Q: What does rev-vdW-DF2 give for SiHF2_ad → SiF2_ad + H_ad on δ-Ni2Si (100) (Ni-terminated, axes b < a < c) (remark: this method missed its lab check; the top lies below the separated reactants or products)?
A: The Ea from the adsorbed reactant is 0.28 eV.

Task: estimate the r2SCAN (VASP) result for the Ru vacancy at the intrinsic stacking fault on (111) in Ru [Fm-3m].
Answer: ΔV_rel at a site remote from the fault plane -3.9 Å3

Task: estimate the B2GP-PLYP-D3(BJ)//ωB97X-D3(BJ) result for the gas-phase dissociative ionization e⁻ + Hf(OtBu)3 → Hf(OtBu)2⁺ + OtBu + 2 e⁻ (remark: not checked against measurements).
Answer: thermochemical onset at 0 K 10.91 eV

Q: What does transition-state theory on r2SCAN+rVV10 give for one Ar atom in amorphous SiO2 of low density (at one cell's bottleneck, in a ring of 9 Si and 9 O atoms, centred 2.61 Å from the nearest atom of the undisturbed glass, closest contact Ar to O 2.83 Å) (remark: not checked against measurements; the glass is a bond-switching model; uncertain by an order of magnitude or more; a real film may be far more permeable)?
A: The decadic logarithm of the gas permeability coefficient in mol·m⁻¹·s⁻¹·Pa⁻¹ for that cell at infinite dilution and 25 °C is -15.1, the decadic logarithm of the gas permeability coefficient in mol·m⁻¹·s⁻¹·Pa⁻¹ for that cell at infinite dilution and 200 °C is -14.5, the decadic logarithm of the gas permeability coefficient in mol·m⁻¹·s⁻¹·Pa⁻¹ for that cell at infinite dilution and 400 °C is -14.1 and the decadic logarithm of the gas permeability coefficient in mol·m⁻¹·s⁻¹·Pa⁻¹ for that cell at infinite dilution and 900 °C is -13.8.

Q: What does r2SCAN+rVV10 give for the reaction Hf(NEtMe)4 → C12H31HfN4* + H* (by C-H scission; Hf(NEtMe)4 = tetrakis(ethylmethylamido)hafnium) at a full inhibitor layer of trimethoxy(propyl)silane (bound by Si(nPr)(OMe)3 → SiC5H13O2* + CH2O* + ½ H2; 2.0 per nm²) on clean W(110) surface (in-plane cell area 1.48 nm²) (remark: not checked against measurements; a product has no bond to the surface, and might desorb; the inhibitors move aside, over an unknown barrier)?
A: The ΔE, separated reactants → adsorbed products is -0.02 eV.

Task: estimate the optB88-vdW//rev-vdW-DF2 result for CCHCHC on the Mo/Si-terminated (110) surface of tetragonal MoSi2 (remark: the same calculation in rev-vdW-DF2 missed its lab check).
Answer: formation energy referenced to gas-phase CH4 and H2 4.13 eV

Q: What does r2SCAN + SOC + Boltzmann transport with a constant mean free path give for SrPdIn2 [Cmcm] (r2SCAN structure, axes a < c < b) (remark: the same calculation in r2SCAN missed its lab check)?
A: The apparent carrier density 1/(e·abs(⟨RH⟩)) at 295 K is 5.46 ×10²² cm⁻³ and the Hall mobility at 295 K divided by the mean free path in nm is 0.607 cm²/Vs.

Q: What does DD-r2SCAN give for Zn_Si in sinoite (Si2N2O) (lowest-energy configuration for each charge state) (remark: not checked against measurements)?
A: The lowest principal value of the defect elastic dipole, q = -2, Fermi energy at the valence-band maximum (expansion positive) is 9.2 eV, the median eigenvalue of Pij for q = -2 and EF = Ev (positive = lattice expansion) is 14.1 eV and the largest eigenvalue of the defect force-dipole tensor at charge -2, with the Fermi level at the valence band edge (positive when the defect expands the lattice) is 18.6 eV.